First-principles data

Calculations on a (010) film of AcLaS4 (about 8 Å thick (on the ordered crystal's own axes), with Sc for the outermost Ac) with r2SCAN meta-GGA yield an ionization energy of 4.89 eV.

Calculations on IrRh (#59) with MS0 yield a DOS within ~0.2 eV of EF of 1.011 states/eV per atom.